Computed values

We ran EAM (force field) on trigonal Fe2Pd7 (#162) and found that its second-order elastic constant C44 is 48.05 GPa, its Voigt-Reuss-Hill Poisson ratio ν_VRH is 0.370, its vL (polycrystal) is 4.884 km/s, its polycrystalline shear wave velocity is 2.219 km/s and its Debye characteristic temperature from elastic data is 308.4 K.
We ran PET-OMat-S (machine-learned potential) on rhombohedral LiCo2IO6 (#146) and found that its second-order elastic constant C44 is 82.50 GPa, its Voigt-Reuss-Hill Poisson ratio ν_VRH is 0.255, its vL (polycrystal) is 6.073 km/s, its polycrystalline shear wave velocity is 3.482 km/s and its Debye characteristic temperature from elastic data is 530.7 K.
When trigonal Ni2PdSn2 (#156) is calculated with PET-OMat-S (machine-learned potential), the second-order elastic constant C44 is 41.61 GPa, the Voigt-Reuss-Hill Poisson ratio ν_VRH is 0.338, the vL (polycrystal) is 4.568 km/s, the polycrystalline shear wave velocity is 2.262 km/s and the Debye characteristic temperature from elastic data is 295.3 K.
When tetragonal MnCr3Ga4 (#123) is calculated with PET-OMat-S (machine-learned potential), the second-order elastic constant C44 is 68.25 GPa and the Voigt-Reuss-Hill Poisson ratio ν_VRH is 0.392.